DFT results

Task: estimate the PBEsol on r2SCAN+rVV10 geometries result for a substrate-free ZrO2 film 6 cation layers thick, cut parallel to the (001) plane of the monoclinic P21/c crystal (2×1 cell, bare, 1 Ta on Zr sites and 1 N on O sites per 54 Å² cell, dopants in the outermost cation layer) (remark: the same calculation in r2SCAN+rVV10 missed its lab check).
Answer: energy of segregation from the centre of the film (negative if favourable) -0.616 eV per Ta